DFT results

Measurements on VB2 (P6/mmm) find a resistivity of 13 μΩ cm and a resistivity of 16 μΩ cm (AlB2 type, 293 K). We ran DFT-r2SCAN on AlB2-type VB2 (P6/mmm) and found that its phonon-limited basal-plane resistivity at 300 K is 9.333 μΩ-cm, its c-axis ρe-ph at 300 K is 6.523 μΩ-cm, its electron-phonon coupling constant λ is 0.319 and its mean free path of electrons at 300 K is 9.439 nm.

We ran DFT-r2SCAN on VNbCN (P3m1) and found that its phonon-limited basal-plane resistivity at 300 K is 27.84 μΩ-cm, its c-axis ρe-ph at 300 K is 32.02 μΩ-cm, its electron-phonon coupling constant λ is 0.597 and its mean free path of electrons at 300 K is 3.947 nm.